Calculations on C_i at the Al3Sc(111)/TiN(111) CSL interface (N-terminated TiN) (one solute per 0.87 nm² of interface, lattice-matched at 1:4 surface cells with a 0° twist, mismatch strain of -3.4% and -3.4% taken up by TiN) with PBEsol (remark: not checked against measurements; an idealized interface, with no sites tried inside the TiN) yield a segregation energy from an interstitial site in bulk Al3Sc (negative if bound) (most stable site) of -0.10 eV.